formula; symmetry; method; calculated Eg^dir [eV]
tetragonal LiYO₂; -; r2SCAN meta-GGA; 5.142
SrTeWO₆; #143; HSE06 hybrid DFT; 4.234